First-principles data

| compound | space group | functional | result |
|---|---|---|---|
| monoclinic C<sub>4</sub>H<sub>10</sub>N<sub>4</sub>O<sub>6</sub> | P2<sub>1</sub>/c, monoclinic | r2SCAN+rVV10 | N 2p PDOS per atom integrated over occupied states 4.2; normalized first moment of the occupied N 2p projected density of states about the VBM -4.71 eV |
| tetragonal Li<sub>6</sub>CrO<sub>5</sub>Br | I-4m2, tetragonal | r2SCAN+U | Cr 3d PDOS per atom integrated over occupied states 4.0; normalized first moment of the occupied Cr 3d projected density of states about the VBM -5.07 eV; Br 4p PDOS per atom integrated over occupied states 5.6; normalized first moment of the occupied Br 4p projected density of states about the VBM -2.76 eV; O 2p PDOS per atom integrated over occupied states 5.1; normalized first moment of the occupied O 2p projected density of states about the VBM -3.59 eV |
| rhombohedral Ti<sub>2</sub>Ni<sub>3</sub>Zn<sub>2</sub> | R-3m, rhombohedral | r2SCAN | Ti 3d PDOS per atom integrated over occupied states 3.1; mean energy of the filled titanium 3d states measured from the Fermi level -2.41 eV; Ni 3d PDOS per atom integrated over occupied states 8.8; mean energy of the filled nickel 3d states measured from the Fermi level -2.59 eV; Zn 3d PDOS per atom integrated over occupied states 10; mean energy of the filled zinc 3d states measured from the Fermi level -7.51 eV |
| triclinic C<sub>16</sub>H<sub>15</sub>ClN<sub>2</sub>OS | P-1, triclinic | r2SCAN+rVV10 | N 2p PDOS per atom integrated over occupied states 3.6; normalized first moment of the occupied N 2p projected density of states about the VBM -6.13 eV; S 3p PDOS per atom integrated over occupied states 4.4; normalized first moment of the occupied S 3p projected density of states about the VBM -1.19 eV; Cl 3p PDOS per atom integrated over occupied states 5.1; normalized first moment of the occupied Cl 3p projected density of states about the VBM -3.41 eV |
| orthorhombic NaNpO<sub>4</sub> | Cmmm, orthorhombic | r2SCAN | Np 6d PDOS per atom integrated over occupied states 1.7; normalized first moment of the occupied Np 6d projected density of states about the VBM -3.50 eV; Np 5f PDOS per atom integrated over occupied states 3.6; normalized first moment of the occupied Np 5f projected density of states about the VBM -2.14 eV; O 2p PDOS per atom integrated over occupied states 4.4; normalized first moment of the occupied O 2p projected density of states about the VBM -2.36 eV |
| K2AcPu3O12 | C2/m | r2SCAN+U | Pu 6d PDOS per atom integrated over occupied states 1.5; normalized first moment of the occupied Pu 6d projected density of states about the VBM -3.90 eV; Pu 5f PDOS per atom integrated over occupied states 4.7; normalized first moment of the occupied Pu 5f projected density of states about the VBM -2.34 eV; O 2p PDOS per atom integrated over occupied states 4.5; normalized first moment of the occupied O 2p projected density of states about the VBM -2.83 eV |
| Rb3VF6 | C2/m | r2SCAN+U | Rb 4p PDOS per atom integrated over occupied states 6.0; normalized first moment of the occupied Rb 4p projected density of states about the VBM -10.46 eV; V 3d PDOS per atom integrated over occupied states 2.9; normalized first moment of the occupied V 3d projected density of states about the VBM -2.35 eV; F 2p PDOS per atom integrated over occupied states 5.7; normalized first moment of the occupied F 2p projected density of states about the VBM -4.51 eV |
| monoclinic Ca<sub>3</sub>La<sub>2</sub>Au<sub>2</sub> | C2/m, monoclinic | r2SCAN | La 5d PDOS per atom integrated over occupied states 2.5; mean energy of the filled lanthanum 5d states measured from the Fermi level -1.15 eV; La 4f PDOS per atom integrated over occupied states 0.1; mean energy of the filled lanthanum 4f states measured from the Fermi level -1.50 eV; Au 5d PDOS per atom integrated over occupied states 9.7; mean energy of the filled gold 5d states measured from the Fermi level -4.93 eV |
| Y2Fe3CoSi4 | P-4m2 | r2SCAN | Si 3p PDOS per atom integrated over occupied states 3.1; mean energy of the filled silicon 3p states measured from the Fermi level -3.47 eV |
| monoclinic Ba<sub>2</sub>Zn<sub>2</sub>Si | C2/m, monoclinic | r2SCAN | Ba 5p PDOS per atom integrated over occupied states 6.0; mean energy of the filled barium 5p states measured from the Fermi level -13.94 eV; Zn 3d PDOS per atom integrated over occupied states 10; mean energy of the filled zinc 3d states measured from the Fermi level -7.24 eV; Si 3p PDOS per atom integrated over occupied states 4.3; mean energy of the filled silicon 3p states measured from the Fermi level -1.81 eV |
| hexagonal La<sub>10</sub>Sn<sub>3</sub>P<sub>3</sub> | P-62m, hexagonal | r2SCAN | Sn 5p PDOS per atom integrated over occupied states 2.9; mean energy of the filled tin 5p states measured from the Fermi level -1.71 eV; P 3p PDOS per atom integrated over occupied states 3.7; mean energy of the filled phosphorus 3p states measured from the Fermi level -2.70 eV |
| trigonal WMn<sub>8</sub>Ru<sub>3</sub> | P3m1, trigonal | r2SCAN | W 5d PDOS per atom integrated over occupied states 5.1; mean energy of the filled tungsten 5d states measured from the Fermi level -2.70 eV; Mn 3d PDOS per atom integrated over occupied states 5.7; mean energy of the filled manganese 3d states measured from the Fermi level -2.85 eV; Ru 4d PDOS per atom integrated over occupied states 7.4; mean energy of the filled ruthenium 4d states measured from the Fermi level -2.71 eV |
| orthorhombic LaPdGaAl<sub>2</sub> | Imm2, orthorhombic | r2SCAN | La 5d PDOS per atom integrated over occupied states 2.2; mean energy of the filled lanthanum 5d states measured from the Fermi level -2.07 eV; La 4f PDOS per atom integrated over occupied states 0.1; mean energy of the filled lanthanum 4f states measured from the Fermi level -1.57 eV; Pd 4d PDOS per atom integrated over occupied states 9.3; mean energy of the filled palladium 4d states measured from the Fermi level -3.58 eV |
| triclinic Sb(N<sub>3</sub>)<sub>3</sub> | P-1, triclinic | r2SCAN+rVV10 | Sb 5s PDOS per atom integrated over occupied states 1.8; normalized first moment of the occupied Sb 5s projected density of states about the VBM -7.34 eV; Sb 5p PDOS per atom integrated over occupied states 1.8; normalized first moment of the occupied Sb 5p projected density of states about the VBM -4.92 eV; N 2p PDOS per atom integrated over occupied states 3.2; normalized first moment of the occupied N 2p projected density of states about the VBM -5.06 eV |
| tetragonal WFe<sub>3</sub>Pd<sub>12</sub> | P4/mmm, tetragonal | r2SCAN | W 5d PDOS per atom integrated over occupied states 4.7; mean energy of the filled tungsten 5d states measured from the Fermi level -3.68 eV; Fe 3d PDOS per atom integrated over occupied states 6.3; mean energy of the filled iron 3d states measured from the Fermi level -4.21 eV; Pd 4d PDOS per atom integrated over occupied states 9.3; mean energy of the filled palladium 4d states measured from the Fermi level -3.15 eV |
| TiNbRhIr | I-4m2 | r2SCAN | Ti 3d PDOS per atom integrated over occupied states 2.8; mean energy of the filled titanium 3d states measured from the Fermi level -2.26 eV; Nb 4d PDOS per atom integrated over occupied states 4.2; mean energy of the filled niobium 4d states measured from the Fermi level -2.91 eV; Rh 4d PDOS per atom integrated over occupied states 8.3; mean energy of the filled rhodium 4d states measured from the Fermi level -3.12 eV |
| monoclinic C<sub>16</sub>H<sub>20</sub>O | P2<sub>1</sub>, monoclinic | r2SCAN+rVV10 | C 2p PDOS per atom integrated over occupied states 2.9; normalized first moment of the occupied C 2p projected density of states about the VBM -4.32 eV; H 1s PDOS per atom integrated over occupied states 0.7; normalized first moment of the occupied H 1s projected density of states about the VBM -5.01 eV; O 2p PDOS per atom integrated over occupied states 4.8; normalized first moment of the occupied O 2p projected density of states about the VBM -4.12 eV |
| NaTl3F6 | Fm-3m | r2SCAN | Tl 6s PDOS per atom integrated over occupied states 1.4; normalized first moment of the occupied Tl 6s projected density of states about the VBM -2.07 eV; Tl 6p PDOS per atom integrated over occupied states 0.5; normalized first moment of the occupied Tl 6p projected density of states about the VBM -2.60 eV; F 2p PDOS per atom integrated over occupied states 5.6; normalized first moment of the occupied F 2p projected density of states about the VBM -1.80 eV |
| monoclinic C<sub>5</sub>H<sub>4</sub>Br<sub>2</sub>S<sub>4</sub> | P2<sub>1</sub>/c, monoclinic | r2SCAN+rVV10 | C 2p PDOS per atom integrated over occupied states 3.2; H 1s PDOS per atom integrated over occupied states 0.7; normalized first moment of the occupied H 1s projected density of states about the VBM -5.90 eV; S 3p PDOS per atom integrated over occupied states 4.0; normalized first moment of the occupied S 3p projected density of states about the VBM -3.34 eV; Br 4p PDOS per atom integrated over occupied states 5.1 |
| tetragonal La<sub>2</sub>Ni<sub>4</sub>BiSb<sub>3</sub> | P-4m2, tetragonal | r2SCAN | Sb 5p PDOS per atom integrated over occupied states 3.6; mean energy of the filled antimony 5p states measured from the Fermi level -3.64 eV |
| orthorhombic VNi<sub>2</sub>Rh | Pmmn, orthorhombic | r2SCAN | V 3d PDOS per atom integrated over occupied states 3.9; mean energy of the filled vanadium 3d states measured from the Fermi level -2.58 eV; Ni 3d PDOS per atom integrated over occupied states 8.8; mean energy of the filled nickel 3d states measured from the Fermi level -2.21 eV; Rh 4d PDOS per atom integrated over occupied states 8.3; mean energy of the filled rhodium 4d states measured from the Fermi level -3.53 eV |
| tetragonal Y<sub>2</sub>Pd<sub>4</sub>AuGe<sub>3</sub> | P-4m2, tetragonal | r2SCAN | Ge 4s PDOS per atom integrated over occupied states 1.4; mean energy of the filled germanium 4s states measured from the Fermi level -9.08 eV; Ge 4p PDOS per atom integrated over occupied states 3.0; mean energy of the filled germanium 4p states measured from the Fermi level -3.47 eV |
| KSeCN | P21/c | r2SCAN+rVV10 | K 3p PDOS per atom integrated over occupied states 6.0; normalized first moment of the occupied K 3p projected density of states about the VBM -12.47 eV; C 2p PDOS per atom integrated over occupied states 2.2; normalized first moment of the occupied C 2p projected density of states about the VBM -3.91 eV; N 2p PDOS per atom integrated over occupied states 3.7; normalized first moment of the occupied N 2p projected density of states about the VBM -3.43 eV |
| triclinic C<sub>19</sub>H<sub>15</sub>FeNO<sub>3</sub> | P-1, triclinic | r2SCAN+rVV10 | N 2p PDOS per atom integrated over occupied states 1.8; normalized first moment of the occupied N 2p projected density of states about the VBM -8.92 eV; H 1s PDOS per atom integrated over occupied states 0.7; normalized first moment of the occupied H 1s projected density of states about the VBM -6.71 eV; Fe 3d PDOS per atom integrated over occupied states 6.7; normalized first moment of the occupied Fe 3d projected density of states about the VBM -0.58 eV |
| triclinic Ac<sub>6</sub>CrSi<sub>2</sub>S<sub>14</sub> | P1, triclinic | r2SCAN+rVV10 | S 3p PDOS per atom integrated over occupied states 4.6; normalized first moment of the occupied S 3p projected density of states about the VBM -3.49 eV |
| BaAu6Al4 | P1 | r2SCAN | Ba 5p PDOS per atom integrated over occupied states 6.0; mean energy of the filled barium 5p states measured from the Fermi level -13.74 eV; Au 5d PDOS per atom integrated over occupied states 9.7; mean energy of the filled gold 5d states measured from the Fermi level -5.14 eV; Al 3p PDOS per atom integrated over occupied states 2.4; mean energy of the filled aluminum 3p states measured from the Fermi level -3.72 eV |
| trigonal Ga<sub>4</sub>Al<sub>2</sub>O<sub>9</sub> | P-3c1, trigonal | r2SCAN | O 2p PDOS per atom integrated over occupied states 5.0; normalized first moment of the occupied O 2p projected density of states about the VBM -2.33 eV |
| trigonal ZrVAt<sub>6</sub> | P-31m, trigonal | r2SCAN+rVV10 | Zr 4d PDOS per atom integrated over occupied states 2.8; normalized first moment of the occupied Zr 4d projected density of states about the VBM -2.70 eV; V 3d PDOS per atom integrated over occupied states 3.8; normalized first moment of the occupied V 3d projected density of states about the VBM -0.83 eV; At 6p PDOS per atom integrated over occupied states 5.2; normalized first moment of the occupied At 6p projected density of states about the VBM -2.23 eV |
| Sr<sub>2</sub>ErRuO<sub>6</sub> double perovskite | - | r2SCAN | Er 5d PDOS per atom integrated over occupied states 1.3; normalized first moment of the occupied Er 5d projected density of states about the VBM -3.11 eV; Ru 4d PDOS per atom integrated over occupied states 5.5; normalized first moment of the occupied Ru 4d projected density of states about the VBM -4.20 eV; O 2p PDOS per atom integrated over occupied states 5.0; normalized first moment of the occupied O 2p projected density of states about the VBM -2.55 eV |
| tetragonal Nb<sub>3</sub>Mn<sub>2</sub>Fe | P4/mmm, tetragonal | r2SCAN | Nb 4d PDOS per atom integrated over occupied states 4.3; mean energy of the filled niobium 4d states measured from the Fermi level -2.74 eV; Mn 3d PDOS per atom integrated over occupied states 5.9; mean energy of the filled manganese 3d states measured from the Fermi level -1.93 eV; Fe 3d PDOS per atom integrated over occupied states 6.8; mean energy of the filled iron 3d states measured from the Fermi level -2.18 eV |
| monoclinic Tl<sub>3</sub>IBrF | P2<sub>1</sub>/m, monoclinic | r2SCAN+rVV10 | Br 4p PDOS per atom integrated over occupied states 5.3; normalized first moment of the occupied Br 4p projected density of states about the VBM -1.78 eV; F 2p PDOS per atom integrated over occupied states 5.6; normalized first moment of the occupied F 2p projected density of states about the VBM -3.35 eV |
| orthorhombic TiMnPt<sub>2</sub> | Pmmm, orthorhombic | r2SCAN | Ti 3d PDOS per atom integrated over occupied states 2.9; mean energy of the filled titanium 3d states measured from the Fermi level -2.41 eV; Mn 3d PDOS per atom integrated over occupied states 5.5; mean energy of the filled manganese 3d states measured from the Fermi level -3.40 eV; Pt 5d PDOS per atom integrated over occupied states 9.0; mean energy of the filled platinum 5d states measured from the Fermi level -4.18 eV |